First-principles data

- an O vacancy with added N near the interface of amorphous HfO2 on amorphous SiO2, 1.5 Å into the amorphous SiO2 from interface 1: HSE (remark: one site in one model; not checked against measurements) binding energy (positive if bound) relative to a free N atom (charge +1 before and after) 4.54 eV, binding energy (positive if bound) relative to a free N atom (charge 0 before and after) 5.41 eV, binding energy (positive if bound) relative to a free N atom (Fermi level at the VBM of amorphous HfO2) 0.65 eV, binding energy (positive if bound) relative to a free N atom (Fermi level at mid-gap of amorphous HfO2) 5.30 eV, binding energy (positive if bound) relative to a free N atom (Fermi level at the CBM of amorphous HfO2) 9.37 eV